Task: estimate the HSE06 result for Be1 Cd1 Se3 Te1 Zn2 (space group #6).
Answer: theoretical smallest direct gap 1.390 eV

Q: What does SCAN+rVV10 give for Ca2 Cd1 H6 (space group #139)?
A: The theoretical smallest direct gap is 1.818 eV.

Task: estimate the PBEsol result for Be2 Hg3 S5 (space group #160) (remark: doubtful: the gap is so narrow that the bands may be crossed or inverted).
Answer: theoretical smallest direct gap 0.122 eV

Q: What does HSE06+D3 give for LiH3O2 (space group C2/m) (-1.5% biaxial strain in the (001) plane)?
A: The theoretical smallest direct gap is 7.100 eV, the directional harmonic mean hole mass ⟨1/mh*⟩⁻¹ is 3.113 m₀, the ΔE vs. the undeformed cell is 0.844 meV/atom and the avg. in-plane stress (+ = tension) is -0.935 GPa.

Q: What does HSE06 give for Bi1 Hg1 Na1 Sr1 (space group #216) (-4.5% biaxial strain in (001), no Poisson relaxation)?
A: The theoretical smallest direct gap is 0.550 eV, the ΔE vs. the undeformed cell is 30.82 meV/atom and the avg. in-plane stress (+ = tension) is -3.756 GPa.

Task: estimate the HSE06+D3(BJ) result for C6H10INO2 (space group P-1).
Answer: theoretical smallest direct gap 5.021 eV and directional harmonic mean hole mass ⟨1/mh*⟩⁻¹ 3.344 m₀

Q: What does mTASK give for Sc2GeO4 (space group R-3m)?
A: The theoretical smallest direct gap is 3.272 eV.

Task: estimate the HSE06 result for Ca1 O4 Sr1 Ti1 (space group #63) (in the SrCaGeO4 lattice).
Answer: theoretical smallest direct gap 3.567 eV

Q: What does optB88-vdW give for CaZrSeO6 (space group P312) (+1.6% biaxial strain in the (11-20) plane)?
A: The theoretical smallest direct gap is 2.110 eV.

Q: What does vdW-DF-cx give for Br4 I2 K2 Te1 (space group #12)?
A: The theoretical smallest direct gap is 2.190 eV.

Q: What does HSE06 give for As4 Ru1 (space group #20)?
A: The theoretical smallest direct gap is 1.324 eV.

Task: estimate the GW (G0W0@r2SCAN) result for Be1 Cu2 Ge1 S4 (space group #82) (-1.5% (001) biaxial strain).
Answer: theoretical smallest direct gap 2.193 eV and median energy of optical excitations 6.361 eV